Calculated properties

crystal  space group  method  result
BaInIO$_6$  P312  DFT-r2SCAN  Ba-site V$_{zz}$ -10.2 ×10²¹ V/m²; Ba quadrupolar asymmetry parameter η$_Q$ 0.00; abs(C$_Q$) for Ba 58.3 MHz; highest zero-field quadrupole resonance frequency of the Ba nuclei 29.1 MHz; In-site V$_{zz}$ 7.55 ×10²¹ V/m²; In quadrupolar asymmetry parameter η$_Q$ 0.00
NiPdO$_3$  Imm2  r²SCAN+U  Ni-site V$_{zz}$ -2.21 ×10²¹ V/m²; Ni quadrupolar asymmetry parameter η$_Q$ 0.33; abs(C$_Q$) for Ni 8.66 MHz; highest zero-field quadrupole resonance frequency of the Ni nuclei 4.41 MHz
TlSbB2O6  Cc  DFT-r2SCAN  Tl-site V$_{zz}$ -7.39 ×10²¹ V/m²; Tl quadrupolar asymmetry parameter η$_Q$ 0.27; Sb-site V$_{zz}$ -7.55 ×10²¹ V/m²; Sb quadrupolar asymmetry parameter η$_Q$ 0.78; abs(C$_Q$) for Sb 99.1 MHz; highest zero-field quadrupole resonance frequency of the Sb nuclei 27.2 MHz
AgCuVO$_4$  I$\bar{4}$  r²SCAN+U  V-site V$_{zz}$ -1.54 ×10²¹ V/m²; V quadrupolar asymmetry parameter η$_Q$ 0.00; abs(C$_Q$) for V 1.94 MHz; highest zero-field quadrupole resonance frequency of the V nuclei 0.415 MHz; O-site V$_{zz}$ -4.49 ×10²¹ V/m²; O quadrupolar asymmetry parameter η$_Q$ 0.99